Simulation summary

Within r2SCAN, LaNi<sub>2</sub>In in Pmma is found to have a reflectance (450 nm) of 52 %, a reflectance (550 nm) of 54 %, a reflectance (633 nm) of 53 % and a reflectance (650 nm) of 53 %.
Within r2SCAN, Sn5Sb in P6/mmm is found to have a reflectance (450 nm) of 87 %, a reflectance (550 nm) of 84 %, a reflectance (633 nm) of 77 % and a reflectance (650 nm) of 78 %.
RhPdGe<sub>2</sub> in Pmn2<sub>1</sub> was studied in r2SCAN, where its reflectance (450 nm) equals 51 %, its reflectance (550 nm) equals 52 %, its reflectance (633 nm) equals 51 % and its reflectance (650 nm) equals 50 %.
Within r2SCAN, Zr<sub>3</sub>SnS in Pnma is found to have a reflectance (450 nm) of 49 %, a reflectance (550 nm) of 50 %, a reflectance (633 nm) of 55 % and a reflectance (650 nm) of 55 %.
SrAu<sub>2</sub>ZnAl in I-4m2 was studied in r2SCAN, where its reflectance (450 nm) equals 69 %, its reflectance (550 nm) equals 71 %, its reflectance (633 nm) equals 66 % and its reflectance (650 nm) equals 67 %.
Within r2SCAN, La<sub>3</sub>CuAg<sub>2</sub>In<sub>3</sub> in P-62m is found to have a reflectance (450 nm) of 50 %, a reflectance (550 nm) of 58 %, a reflectance (633 nm) of 58 % and a reflectance (650 nm) of 59 %.
V<sub>3</sub>Au<sub>2</sub> in I4/mmm was studied in r2SCAN, where its reflectance (450 nm) equals 60 %, its reflectance (550 nm) equals 61 %, its reflectance (633 nm) equals 57 % and its reflectance (650 nm) equals 57 %.
CaYSn2 in Pmc21 was studied in r2SCAN, where its reflectance (450 nm) equals 47 %, its reflectance (550 nm) equals 44 %, its reflectance (633 nm) equals 43 % and its reflectance (650 nm) equals 43 %.
CaAu<sub>4</sub>Ga<sub>4</sub> in P4<sub>2</sub>/nmc was studied in r2SCAN, where its reflectance (450 nm) equals 64 %, its reflectance (550 nm) equals 68 %, its reflectance (633 nm) equals 70 % and its reflectance (650 nm) equals 70 %.
Sc3GeN in Pm-3m was studied in r2SCAN, where its reflectance (450 nm) equals 36 %, its reflectance (550 nm) equals 30 %, its reflectance (633 nm) equals 40 % and its reflectance (650 nm) equals 45 %.
Pd<sub>15</sub>ZnBi<sub>4</sub> in P4/mmm was studied in r2SCAN, where its reflectance (450 nm) equals 65 %, its reflectance (550 nm) equals 66 %, its reflectance (633 nm) equals 67 % and its reflectance (650 nm) equals 66 %.
Co<sub>3</sub>Pt in Pmmm was studied in r2SCAN, where its reflectance (450 nm) equals 61 %, its reflectance (550 nm) equals 65 %, its reflectance (633 nm) equals 66 % and its reflectance (650 nm) equals 66 %.
Within r2SCAN, Fe4Ir in I4/m is found to have a reflectance (450 nm) of 51 %, a reflectance (550 nm) of 54 %, a reflectance (633 nm) of 57 % and a reflectance (650 nm) of 58 %.
Within r2SCAN, ScTiC<sub>2</sub> in P6<sub>3</sub>/mmc is found to have a reflectance (450 nm) of 32 %, a reflectance (550 nm) of 41 %, a reflectance (633 nm) of 44 % and a reflectance (650 nm) of 43 %.
Cr2MnZn in P4mm was studied in r2SCAN, where its reflectance (450 nm) equals 50 %, its reflectance (550 nm) equals 48 %, its reflectance (633 nm) equals 45 % and its reflectance (650 nm) equals 45 %.
Within r2SCAN, Zr<sub>6</sub>RuIn<sub>2</sub> in P-62m is found to have a reflectance (450 nm) of 50 %, a reflectance (550 nm) of 49 %, a reflectance (633 nm) of 50 % and a reflectance (650 nm) of 51 %.
Within r2SCAN, BaPtZnIn<sub>2</sub> in P4/nmm is found to have a reflectance (450 nm) of 48 %, a reflectance (550 nm) of 65 %, a reflectance (633 nm) of 66 % and a reflectance (650 nm) of 67 %.
Within r2SCAN, HfTi<sub>3</sub>C<sub>4</sub> in Pm-3m is found to have a reflectance (450 nm) of 45 %, a reflectance (550 nm) of 46 %, a reflectance (633 nm) of 47 % and a reflectance (650 nm) of 47 %.
Within r2SCAN, Ir<sub>2</sub>TaIn in P4/mmm is found to have a reflectance (450 nm) of 50 %, a reflectance (550 nm) of 60 %, a reflectance (633 nm) of 59 % and a reflectance (650 nm) of 59 %.
Within r2SCAN, NiCu2Au in P4/mmm is found to have a reflectance (450 nm) of 58 %, a reflectance (550 nm) of 64 %, a reflectance (633 nm) of 66 % and a reflectance (650 nm) of 66 %.
Ti<sub>2</sub>GaSi<sub>3</sub> in Amm2 was studied in r2SCAN, where its reflectance (450 nm) equals 51 %, its reflectance (550 nm) equals 50 %, its reflectance (633 nm) equals 50 % and its reflectance (650 nm) equals 50 %.
Within r2SCAN, Sr<sub>2</sub>Ag<sub>3</sub>Al<sub>4</sub>Sn in P-4m2 is found to have a reflectance (450 nm) of 54 %, a reflectance (550 nm) of 58 %, a reflectance (633 nm) of 57 % and a reflectance (650 nm) of 56 %.
Within r2SCAN, Zr<sub>3</sub>Pd<sub>4</sub>P<sub>4</sub> in Pm is found to have a reflectance (450 nm) of 46 %, a reflectance (550 nm) of 50 %, a reflectance (633 nm) of 51 % and a reflectance (650 nm) of 50 %.
Sr<sub>2</sub>FeGa<sub>3</sub> in P6<sub>3</sub>/mmc was studied in r2SCAN, where its reflectance (450 nm) equals 44 %, its reflectance (550 nm) equals 53 %, its reflectance (633 nm) equals 59 % and its reflectance (650 nm) equals 61 %.
Within r2SCAN, SrAg<sub>3</sub>Zn in P6<sub>3</sub>/mmc is found to have a reflectance (450 nm) of 67 %, a reflectance (550 nm) of 73 %, a reflectance (633 nm) of 77 % and a reflectance (650 nm) of 77 %.
Within r2SCAN, Cu<sub>6</sub>AuGe<sub>2</sub> in P-62m is found to have a reflectance (450 nm) of 62 %, a reflectance (550 nm) of 63 %, a reflectance (633 nm) of 68 % and a reflectance (650 nm) of 70 %.
Within r2SCAN, Ba<sub>3</sub>Au<sub>3</sub>In<sub>8</sub> in Immm is found to have a reflectance (450 nm) of 62 %, a reflectance (550 nm) of 62 %, a reflectance (633 nm) of 60 % and a reflectance (650 nm) of 60 %.
HfCuGa<sub>2</sub> in Cmcm was studied in r2SCAN, where its reflectance (450 nm) equals 51 %, its reflectance (550 nm) equals 48 %, its reflectance (633 nm) equals 51 % and its reflectance (650 nm) equals 52 %.
Within r2SCAN, Sr<sub>2</sub>Pd<sub>4</sub>PtSn<sub>3</sub> in P-4m2 is found to have a reflectance (450 nm) of 47 %, a reflectance (550 nm) of 57 %, a reflectance (633 nm) of 62 % and a reflectance (650 nm) of 62 %.
Within r2SCAN, Ti<sub>2</sub>ZnIn in I4/mmm is found to have a reflectance (450 nm) of 50 %, a reflectance (550 nm) of 51 %, a reflectance (633 nm) of 50 % and a reflectance (650 nm) of 51 %.
Ba<sub>3</sub>CaPd in Pm-3m was studied in r2SCAN, where its reflectance (450 nm) equals 35 %, its reflectance (550 nm) equals 57 %, its reflectance (633 nm) equals 63 % and its reflectance (650 nm) equals 65 %.
Within r2SCAN, Ca<sub>5</sub>MgIn<sub>6</sub> in Immm is found to have a reflectance (450 nm) of 57 %, a reflectance (550 nm) of 58 %, a reflectance (633 nm) of 68 % and a reflectance (650 nm) of 70 %.